Compound & Space group & Case & Theory & Remark & Result \\
\hline
α-quartz SiO2 & P3221 & interstitial Fe, net spin 4 μB at charge 0 and 3 μB at charge -1 & HSE06 & one vibration describes it poorly; such values missed their lab check & Huang–Rhys factor on the q = 0 potential energy surface, starting from the q = -1 structure 43; effective mode energy in charge state 0, one-dimensional 0/-1 configuration coordinate 29 meV; Huang–Rhys factor on the q = -1 potential energy surface, starting from the q = 0 structure 29; effective mode energy in charge state -1, one-dimensional 0/-1 configuration coordinate 31 meV; emission FWHM at 0 K for hole capture in charge state -1 0.51 eV \\
ferroelectric orthorhombic hafnia & - & point defect $\mathrm{V_{Hf}}$, spin-polarized, total moment 0 μB at charge state -2 and 1 μB at charge state -3, not the lowest-energy structure but a metastable one at charge state -3 & DD-r2SCAN & a lower electronic state was found; one charge is never the lowest (negative U); one vibration describes it poorly; such values missed their lab check & Huang–Rhys factor on the q = -2 potential energy surface, starting from the q = -3 structure 35; effective mode energy in charge state -2, one-dimensional -2/-3 configuration coordinate 83 meV; effective mode energy in charge state -3, one-dimensional -2/-3 configuration coordinate 48 meV \\